yttrium rhodium telluride YRhTe [F-43m]; SevenNet-0 (machine-learned potential); compression modulus: 109 GPa
titanium molybdenum carbide Ti2Mo2C3 [C2/m]; MACE-MPA-0 (machine-learned potential); compression modulus: 214 GPa
silver tin phosphide AgSnP [R3m]; DFT (PBEsol); compression modulus: 51 GPa
scandium hafnium oxide Sc2HfO4 [Cmmm]; DFT (PBEsol); compression modulus: 135 GPa
Au-Cu compound Au7Cu [Fmmm]; DFT (PBEsol); compression modulus: 173 GPa
rhodium platinum copper telluride RhPtCu2Te8 [C2/m]; PET-OMat-S (machine-learned potential); compression modulus: 30 GPa
rock salt BaTe; DFT (LDA); compression modulus: 35 GPa; vs measured: bulk modulus = 29.4 GPa (high-pressure x-ray diffraction)
Li2CdCl2Br2 [Cmmm]; DFT (PBEsol); compression modulus: 25 GPa